formula, symmetry, system, theory, remark, maximum zone-center phonon frequency (no LO-TO splitting) [1/cm]
CdZn3S3Te, P3m1, -, r2SCAN, without LO-TO splitting, 328
Ga5AlP4Sb2, Pmm2, "+1.5% biaxial strain in (001), no Poisson relaxation", HSE06, without LO-TO splitting, 401
MoVSe4, P-6m2, on the lattice of MoVS4, r²SCAN+rVV10, without LO-TO splitting, 387
Au2ZnSnS3Te, Cm, on the lattice of Au2CdSnS3Te, PBEsol, without LO-TO splitting, 314